Calculated properties

Crystal & Space group & Functional & Total magnetization from a noncollinear calculation [μB per formula unit] \\
\hline
monoclinic Fe$_{3}$GaVO$_{8}$ & Cm & r²SCAN+U, by a search for non-collinear orders & 6.90 \\